Computed values

zinc-blende magnesia, Li substitutional on Mg, substitution level 1/16; HSEsol; computed widest gap near the Fermi level 4.487 eV; computed gap between filled and empty levels 0.000 eV; net spin moment of the cell 1 μB; largest spin moment on one atom 0.184 μB; vs measured: undoped MgO (Fm-3m): band gap 7.7 eV (direct, optical)
tin(IV) sulfide (SnS2) (I41/amd, #141), P substitutional on S, substitution level 1/16; DFT (PBE); net spin moment of the cell 1 μB; largest spin moment on one atom 0.217 μB
TiPtS2Se2 (P-3m1, #164); MS2; density of states within about 0.4 eV of the Fermi level 0.371 states/eV per atom
Li2ZnGe (110) (F-43m, #216), film thickness 6.5 Å; PBE+D3(BJ); density of states within about 0.2 eV of the Fermi level 0.347 states/eV per atom
VSnS4 (P2/m, #10); vdW-DF-cx; energy of formation -0.77 eV/atom
NaNbS2 (P63/mmc, #194), Mg substitutional on Na, substitution level 1/8; revPBE (remark: doubtful: it includes the strain energy of another functional's geometry); substitution energy 1.28 eV
Hf2TiS6 (C2/m, #12), 2D form, layer count 2; SevenNet-l3i5+D3(BJ) (machine-learned potential); cleavage energy 0.45 J/m2
MgCdSe2 (R-3m), (11-20) surface, 7.9 Å film; DFT (PBEsol); ionization energy 5.07 eV
orthorhombic zinc germanium nitride (010), film thickness 9.7 Å; DFT (PBE); electron affinity 4.46 eV
Ga2CO (11-20) (P3m1, #156), film thickness 8.3 Å; MACE-MPA-0 (machine-learned potential); surface energy 0.75 J/m2
copper(II) oxide (CuO) (P42/mmc, #131), (101) surface plane, film thickness 5.0 Å; DFT (PBEsol); mean distance to the nearest neighbour 1.837 Å; distance between the film's outermost nuclei 3.490 Å; shortest distance between two atoms 1.811 Å
HfZrTaS6, 2D form; DFT (PBE); lattice constant a 3.551 Å; lattice constant b 18.52 Å; height between the outermost atoms 2.999 Å
Si4C3Ge (010) (Cm, #8), film thickness 6.4 Å; revPBE; ionization energy 4.73 eV
perovskite potassium magnesium trifluoride, Hg substitutional on K, substitution level 1/7; DFT (PBEsol); substitution energy 4.78 eV
GaAl2P3 (010) (Imm2, #44), film thickness 5.8 Å; HSE06@PBE; computed smallest direct gap 1.430 eV
ordered In0.4Ga0.4Al0.2As (R3m, #160), Cd substitutional on Ga (site 2 of 2), substitution level 1/8; WC; computed gap between filled and empty levels 0.000 eV
ordered Ga0.8Al0.2P0.4As0.6 (100) (I-4m2, #119), film thickness 3.9 Å; DFT (PBEsol); electron affinity 3.81 eV
SnGeSi (Cm), (010) surface, 6.3 Å film, hydrogen-capped; DFT (PBE); distance between the film's outermost nuclei other than H 4.223 Å; shortest distance between two atoms other than H 2.356 Å
ordered Zr0.5Ti0.5NCl (Pmm2, #25); DFT (PBE); computed smallest direct gap 0.944 eV
L10 AuAg (P4/mmm), (101) surface, 9.6 Å film; DFT (PBE); work function 4.85 eV
Sc4In3N7 (R-3m, #166), Ti substitutional on Sc (site 2 of 2), with 25% titanium; r2SCAN meta-GGA (remark: doubtful); net spin moment of the cell 0.156 μB; largest spin moment on one atom 0.109 μB
TiMo3CN (Imm2); PET-OMAD-S (machine-learned potential); shear modulus (Hill average) 113.9 GPa; Young's modulus (Hill average) 294.7 GPa
ordered Sn0.5Ge0.5O2 (010) (Cmmm, #65), film thickness 6.6 Å; DFT (PBEsol); surface energy 0.98 J/m2
MgZnSe2 (P3m1), (11-20) surface, 4.1 Å film; DFT (PBEsol); surface energy 0.37 J/m2
TaTiRu2 (110) (P4/mmm, #123), film thickness 8.7 Å; DFT (PBE); work function 4.62 eV
ordered AlP0.75As0.25 (010) (Cm, #8), film thickness 9.8 Å; rev-vdW-DF2; electron affinity 4.83 eV
eta-AuSn4 (Ccce); optB88-vdW; density of states within about 0.2 eV of the Fermi level 0.440 states/eV per atom
titanium orthosilicate (TiSiO4) (Cmmm, #65), neutral vacancy on the O sublattice (next to 2 Si and 1 Ti), periodic cell with 24 atoms; DFT-LDA; mean outward shift of the defect site's first shell of neighbours 0.270 Å; largest shift of a host atom 0.319 Å
Ba2YTaO6 (Fm-3m), (110) surface, 6.0 Å film; DFT (PBE); electron affinity 2.84 eV
SRO (SrRuO3) (I4/mcm, #140); DFT (PBE); energy of formation -1.80 eV/atom
HfTiGe2Si2 (F222), Sc substituting for Hf, 25% Sc; r2SCAN meta-GGA; lattice constant a 5.025 Å; lattice constant b 8.626 Å; lattice constant c 8.833 Å; mean distance from the doped site to its 10 nearest neighbours 2.800 Å; change in volume per atom 0.300 %
Al3As2PO12 (C2, #5); r2SCAN meta-GGA; mean electron mass 0.63 m_e